Simulation summary

restructured form of adsorbate-free C54-TiSi<sub>2</sub>(001) after adsorbing 11.5 F per nm², in-plane supercell area: 1.57 nm2 by r²SCAN+rVV10 (remark: a rebuilt layer, which a real surface needn't reach) → number of broken back bonds in the cell 40